DFT results

When Pd2PbSn3 in R3m is calculated with r2SCAN, the shear modulus is 20 GPa and the Young's modulus is 55 GPa.
When ThGe2O6 in C2/m is calculated with r2SCAN, the energy of formation is -2.56 eV/atom.